compound & symmetry & case & theory & result \\
\hline
YScO2S & P4mm & at 600 K & DFT (r2SCAN) & κ$_{lat}$ 6.7 W/m·K; monoisotopic lattice thermal conductivity 6.7 W/m·K; phonon thermal conductivity κ$_{ph}$ in grains of size 100 nm 4.9 W/m·K; lattice heat diffusivity 2.9 mm²/s; constant-volume volumetric heat capacity ρc_v 2.30 MJ/(m³ K); heat-capacity-weighted relative anharmonic linewidth (% of phonon frequency) 3.1 \\
hexagonal CmCl$_{3}$ & P6$_{3}$/m, No. 176 & evaluated at temperature T = 600 K & DFT (r2SCAN) & κ$_{lat}$ 1.1 W/m·K; monoisotopic lattice thermal conductivity 1.1 W/m·K; phonon thermal conductivity κ$_{ph}$ in grains of size 100 nm 0.92 W/m·K; lattice heat diffusivity 0.66 mm²/s; constant-volume volumetric heat capacity ρc_v 1.62 MJ/(m³ K); heat-capacity-weighted relative anharmonic linewidth (% of phonon frequency) 6.7 \\
AgNiAlF6 & P-31c & at 600 K & r2SCAN+U & κ$_{lat}$ 1.3 W/m·K; monoisotopic lattice thermal conductivity 1.3 W/m·K; phonon thermal conductivity κ$_{ph}$ in grains of size 100 nm 1.2 W/m·K; lattice heat diffusivity 0.43 mm²/s; constant-volume volumetric heat capacity ρc_v 3.01 MJ/(m³ K); heat-capacity-weighted relative anharmonic linewidth (% of phonon frequency) 6.2 \\
CsBaPS4 & Pnma & at 300 K & r2SCAN+rVV10 & κ$_{lat}$ 0.58 W/m·K; monoisotopic lattice thermal conductivity 0.58 W/m·K; phonon thermal conductivity κ$_{ph}$ in grains of size 100 nm 0.50 W/m·K; lattice heat diffusivity 0.44 mm²/s; constant-volume volumetric heat capacity ρc_v 1.30 MJ/(m³ K); heat-capacity-weighted relative anharmonic linewidth (% of phonon frequency) 4.2 \\
monoclinic Ba$_{2}$CuP$_{2}$O$_{8}$ & C2/m, No. 12 & evaluated at temperature T = 300 K & DFT (r2SCAN) & κ$_{lat}$ (a axis) 2.9 W/m·K; phonon thermal conductivity along b 3.2 W/m·K; κ$_{lat}$ (c axis) 2.5 W/m·K \\
tetragonal MgBaAsF & P4/nmm, No. 129 & evaluated at temperature T = 600 K & DFT (r2SCAN) & κ$_{lat}$ 2.5 W/m·K; monoisotopic lattice thermal conductivity 2.5 W/m·K; phonon thermal conductivity κ$_{ph}$ in grains of size 100 nm 1.9 W/m·K; lattice heat diffusivity 1.4 mm²/s; constant-volume volumetric heat capacity ρc_v 1.75 MJ/(m³ K); heat-capacity-weighted relative anharmonic linewidth (% of phonon frequency) 3.5 \\
orthorhombic Ti$_{2}$PdBa$_{4}$O$_{10}$ & Cmce, No. 64 & evaluated at temperature T = 300 K & DFT (r2SCAN) & κ$_{lat}$ 1.9 W/m·K; monoisotopic lattice thermal conductivity 1.9 W/m·K; phonon thermal conductivity κ$_{ph}$ in grains of size 100 nm 1.6 W/m·K; lattice heat diffusivity 0.82 mm²/s; constant-volume volumetric heat capacity ρc_v 2.26 MJ/(m³ K); heat-capacity-weighted relative anharmonic linewidth (% of phonon frequency) 2.9 \\
alpha-Nb$_{2}$CuO$_{6}$ & - & evaluated at temperature T = 600 K & DFT (r2SCAN) & κ$_{lat}$ (a axis) 3.2 W/m·K; phonon thermal conductivity along b 1.9 W/m·K; κ$_{lat}$ (c axis) 2.0 W/m·K \\